Computed values

AgCuAl2S2Te2 in C2 | HSE06 | electron effective mass m*: 0.23 m0